First-principles data

reaction Ir(EtCp)(chd)* → Ir(EtCp)* + chd* on Ir(111) precovered with 5.6 NH per nm², 1.61 nm² cell, chd: 1,3-cyclohexadiene
functional: optB88-vdW//rev-vdW-DF2
remark: the same calculation in rev-vdW-DF2 missed its lab check on clean surfaces' barriers; the surface itself rearranges; counts from the reactant's rearranged layer; the top may be too high, as its layer is in a higher form than the reactant's; the search may have missed a lower arrangement of the layer; the clean surface's value is doubtful; DFT didn't follow the whole path; it binds differently on the clean surface
change in apparent activation energy relative to the clean surface, both measured from the gas phase: 1.73 eV

reaction Rh(acac)(cod)* + O* → Rh(cod)* + CH3C(O)2CHC(CH3)O* on Rh(211) precovered with 7.9 O per nm², 1.78 nm² cell, acac: acetylacetonate, cod: 1,5-cyclooctadiene
functional: r²SCAN+rVV10//rev-vdW-DF2
remark: the same calculation in rev-vdW-DF2 missed its lab check on clean surfaces' barriers; the layer rearranges into a higher form than its reference, and a lower one may exist; the clean surface's value is doubtful; the clean surface was searched harder than the layer; only an estimate, as no saddle converged; the slab's lower magnetic state isn't used; it binds differently on the clean surface; the clean surface's cell may differ in width
change in apparent activation energy relative to the clean surface, both measured from the gas phase: 2.42 eV

Mo(CO)₆* + O* → Mo(CO)₅* + CO₂* on Mo(321) predosed to 10.8 O per nm², surface cell area 1.67 nm²
functional: r²SCAN+rVV10//rev-vdW-DF2
remark: the same calculation in rev-vdW-DF2 missed its lab check on clean surfaces' barriers; the barrier may be too high, as the path starts above the reactants' lowest state; it binds differently on the clean surface; the clean surface's cell may differ in width
change in apparent activation energy relative to the clean surface, both measured from the gas phase: 7.08 eV

*H₂O → *OH + *H on C₂H₅*-precovered Ru(0001), 5.9 C₂H₅* nm⁻², surface cell area 1.02 nm²
functional: r²SCAN+rVV10//rev-vdW-DF2
remark: the same calculation in rev-vdW-DF2 missed its lab check on clean surfaces' barriers; it binds differently on the clean surface
change in apparent activation energy relative to the clean surface, both measured from the gas phase: 0.22 eV